DFT results

| Crystal | Symmetry | Case | Theory | ΔE_f [eV per atom] | experiment |
|---|---|---|---|---|---|
| Fe4C | No. 221 | moments aligned ferromagnetically | PBE | 0.12 | - |
| 19H-silicon carbide | No. 156 | - | PET-MAD-S 1.6 (machine-learned potential) | -0.34 | SiC (cubic, beta, F-43m): formation enthalpy -65.3 kJ/mol (298.15 K) |